Calculated properties

formula  symmetry  case  method  calculated band-gap energy [eV]
(112̄0) ordered In₀.₅Ga₀.₅As₀.₅Sb₀.₅ surface  No. 156  d_slab = 6.6 Å  DFT (PBE)  0.48